We ran r2SCAN-D4//ωB97X-D3(BJ) on the gas-phase dissociative electron attachment e⁻ + Sb(OEt)2 → Sb(OEt) + OEt⁻ (remark: not checked against measurements) and found that its thermochemical threshold Eth(0 K) is 1.18 eV.

When the loss of Cl⁻ from Si(CF3)Cl on gas-phase electron attachment to leave neutral Si(CF3) is calculated with B2GP-PLYP-D3(BJ)//ωB97X-D3(BJ) (remark: not checked against measurements), the thermochemical threshold Eth(0 K) is 0.91 eV.

When the gas-phase dissociative electron attachment e⁻ + BiH → Bi + H⁻ is calculated with PBE0-D3(BJ)//ωB97X-D3(BJ) (remark: not checked against measurements), the thermochemical threshold Eth(0 K) is 1.60 eV.

We ran r2SCAN-D4//ωB97X-D3(BJ) on the gas-phase dissociative ionization e⁻ + AlCl2(Me-amd) → AlCl2⁺ + Me-amd + 2 e⁻ (Me-amd: N,N'-dimethylacetamidinato) (remark: not checked against measurements) and found that its thermochemical threshold Eth(0 K) is 13.01 eV.